DFT results

Pb2Cs2O5 (C2/m, No. 12) was studied in r²SCAN (remark: the crystal is unstable), where its energy to give off O2 equals -2.94 eV per molecule.